Calculated properties

When one carbon atom introduced into the amorphous Ta2N structure (mean over cells, without zero-point energy) is calculated with PBEsol on rescaled r2SCAN geometries (remark: not checked against measurements; a learned potential made the glass), the solution energy at the most stable site (per atom, from diamond) is -1.28 eV. We ran r2SCAN meta-GGA on one fluorine atom introduced into the amorphous MoN structure (in one cell, at the most stable site, with nearby atoms Mo 2.12, Mo 2.13, Mo 2.30 Å away, without zero-point energy) (remark: not checked against measurements; a most stable site has a host atom moved to another place, and a lower one may have been missed; a learned potential made the glass) and found that its solution energy E_sol at the lowest-energy site (per atom, referenced to F2 gas) is -2.97 eV. We ran RPBE on rescaled r2SCAN geometries on one hydrogen atom introduced into the amorphous W2N structure (in one cell, at the most stable site, with nearby atoms W 1.94, W 1.96, W 1.98 Å away, without zero-point energy) (remark: not checked against measurements; a learned potential made the glass) and found that its solution energy E_sol at the lowest-energy site (per atom, referenced to H2 gas) is -0.15 eV. We ran PBEsol on rescaled r2SCAN geometries on one hydrogen atom introduced into the amorphous MoN structure (in one cell, at the most stable site, with nearby atoms N 1.03, N 2.16, Mo 2.34 Å away, without zero-point energy) (remark: not checked against measurements; a learned potential made the glass) and found that its solution energy E_sol at the lowest-energy site (per atom, referenced to H2 gas) is -0.60 eV. We ran RPBE on rescaled r2SCAN geometries on one carbon atom introduced into the amorphous W2N structure (in one cell, at the most stable site, with nearby atoms W 2.12, W 2.14, W 2.16, W 2.17, W 2.18, W 2.19 Å away, without zero-point energy) (remark: not checked against measurements; a learned potential made the glass) and found that its solution energy at the most stable site (per atom, from diamond) is -1.34 eV. We ran r2SCAN meta-GGA on one hydrogen atom introduced into the amorphous Ti42Si8N50 structure (mean over cells, without zero-point energy) (remark: not checked against measurements; the glass itself settled at a site, which makes this unsure; a learned potential made the glass) and found that its solution energy E_sol at the lowest-energy site (per atom, referenced to H2 gas) is -0.65 eV. When an extra O atom in amorphous Ta4N (in one cell, at the most stable site, with nearby atoms Ta 2.10, Ta 2.11, Ta 2.15, Ta 2.25, Ta 2.60 Å away, without zero-point energy) is calculated with PBEsol on rescaled r2SCAN geometries (remark: not checked against measurements; a learned potential made the glass), the E_sol (most stable site, per atom, vs. triplet O2 gas) is -4.11 eV. When one oxygen atom introduced into the amorphous W2N structure (in one cell, at the most stable site, with nearby atoms W 1.99, W 2.05, W 2.25, N 2.27 Å away, without zero-point energy) is calculated with PBEsol on rescaled r2SCAN geometries (remark: not checked against measurements; a cell of the glass isn't fully settled; a learned potential made the glass), the E_sol (most stable site, per atom, vs. triplet O2 gas) is -2.62 eV.